| Compound | Case | Theory | Remark | Result |
|---|---|---|---|---|
| the aqueous half-reaction [Cu(C4H2O4)(H2O)3] + e⁻ ⇌ [Cu(C4H2O4)(H2O)2]⁻ + H2O | ligand, in any protonation state: maleate | LC-ωPBE-D3(BJ)/SMD//B3LYP-D4 with no outer waters and a literature proton hydration energy | the same calculation in ωB97M-V/SMD missed its lab check; the method's mean absolute error on like measurements is 0.44 V | standard electrode potential vs SHE 0.19 V |
| N diffusion in bulk Mo | - | RPBE | the same calculation in r2SCAN missed its lab check | diffusion activation energy Q, including any defect formation 0.68 eV |